Computed values

Within vdW-DF-C09, Ba2BiTaO6 (P21/c) is found to have a volume per atom of 16 Å^3/atom.
Within r²SCAN, CuAu-ordered GaAlN₂ is found to have a volume per atom of 11 Å^3/atom.